First-principles data

| Formula | System | Functional | Remark | ¹⁷O quadrupolar coupling constant C_Q [MHz] |
|---|---|---|---|---|
| amorphous InGaZnO4 | O atom (bonded to 2 Ga and 1 Zn; 3.24 Å from the defect) at an O vacancy holding one H (charge +1; as H on metal; the missing O was bonded to 1 In, 1 Ga and 2 Zn; nearest metals Ga at 1.9 Å, In at 2.3 Å, Zn at 2.6 Å, Zn at 3.1 Å and In at 3.6 Å) | HSE06 on r2SCAN geometries | such values missed their lab check; a learned potential made the glass; includes a lasting rearrangement of the glass | 5.99 |